According to harmonic phonons in HSE06 (as a correction to r2SCAN's, with PBEsol+U's Born charges), GaRuO<sub>4</sub> (P2<sub>1</sub>/c, no. 14) has a one-dimensional root-mean-square displacement of gallium at 298 K (HSE06) of 0.065 Å and a HSE06 Ga-projected mean phonon frequency of 211 cm⁻¹.